Calculated properties

According to rev-vdW-DF2, Mo(NH)(PF₃)₂* → Mo(PF₃)₂* + NH* on the Mo/N-terminated β-Mo₂N(001) surface (remark: this method puts whole depositions too far uphill) has a reaction energy (each species adsorbed separately) of -0.08 eV.
According to PBEsol + a wind-force scattering model, the migration of a substitutional Cr impurity atom into a neighboring V_Mo in Mo [Im3̄m] (jump distance 2.73 Å, fractional displacement (0.5, 0.5, 0.5)) (remark: the same calculation in r2SCAN missed its lab check; rough, as the atom's moment jumps along the path; the functionals differ widely; its sign is often wrong in transition metals) has an electron-wind coefficient K, the wind's effective charge times the resistivity (negative if pushed along the electron flow) (current along the jump) of -60 μΩ cm.
According to HSE06 on r2SCAN geometries, an H atom (neighbours Zn at 1.70 Å (which has 4 O), Zn at 1.82 Å (4 O), In at 2.33 Å (4 O); nearest O at 2.59 and 2.76 Å) at an O vacancy holding one H (charge 0; as H on metal; the missing O was bonded to 2 In and 1 Zn; nearest metals In at 2.0 Å, In at 2.0 Å, Zn at 3.0 Å, Zn at 3.3 Å and In at 3.7 Å) in non-crystalline In-Zn oxide of metal composition In:Zn = 2:1 (remark: a learned potential made the glass; it may ionize in a larger cell; this form is never the stable one in HSE06) has a net s spin on the atom (in its PAW sphere) of 0.010 electrons.
According to r2SCAN-D4//ωB97X-D3(BJ), gaseous ReMe3 (name: trimethylrhenium) (remark: not checked against measurements) has an adiabatic ionization energy of 6.34 eV, a vertical electron affinity of 0.18 eV, an adiabatic electron affinity of 0.31 eV and an anion vertical detachment energy of 0.97 eV.
According to ωB97M-V//ωB97X-D3(BJ), the gas-phase dissociation InMe(AsH3)⁺ → InMe + AsH3⁺ (remark: not checked against measurements) has a dissociation energy at 0 K of 2.89 eV.
According to r2SCAN+rVV10, the etch step PF3(g) → F (on 2 Mg) + PF2 (on 2 Mg and 1 O) (PF3 breaking its P-F bond) on bare MgO(100) (1.41 nm² cell) (remark: the product is barely a minimum; charges from the smooth valence density) has a total Bader charge of the atoms that came from the gas (with the products adsorbed) of -0.23 e.
At the LAK on r2SCAN geometries level, a Zn atom (with a share of the trapped electrons; neighbours O at 1.98, 2.12 and 2.18 Å; nearest metal Zn at 2.47 Å; 3.6 Å from the defect) at interstitial H (charge -1; as a hydroxyl; nearest metals Ga at 2.5 Å, Ga at 2.6 Å, Ga at 2.6 Å, In at 2.7 Å and Ga at 3.4 Å) in a-In–Ga–Zn–O with cation ratio In:Ga:Zn = 1:2:1 (remark: such values missed their lab check; a learned potential made the glass; metals trap two of the electrons, and in HSE06 such forms are almost never as stable as charge +1; includes a lasting rearrangement of the glass; the sign means little, as η is near 1) shows a quadrupole coupling C_Q of ⁶⁷Zn of 28.3 MHz and a field-gradient asymmetry η of 0.89.
According to HSE06 on r2SCAN geometries, an In atom (bonded to 5 O; to 6 O without the defect; 2.68 Å from the defect) at an O vacancy (charge +2; the missing O was bonded to 1 In, 2 Ga and 1 Zn; nearest metals Ga at 2.1 Å, Ga at 2.2 Å, In at 2.7 Å, Ga at 3.0 Å and Zn at 3.1 Å) in a-In–Ga–Zn–O with cation ratio In:Ga:Zn = 2:1:1 (remark: such values missed their lab check, which had only other elements; a learned potential made the glass; includes a lasting rearrangement of the glass) has a quadrupole coupling C_Q of ¹¹⁵In of 284 MHz.